According to r2SCAN, As substituting for Si (next to 4 Si and 8 Ti) in Ti4AlSi3 (I4/mmm) (8.33% As) has a N(E) within ~0.4 eV of E_F of 0.579 states/eV per atom.

According to rev-vdW-DF2, a neutral S-on-W antisite (S(W)) in S2Se2TaW (P-6m2) (24-atom cell) has a N(E) within ~0.4 eV of E_F of 0.470 states/eV per atom.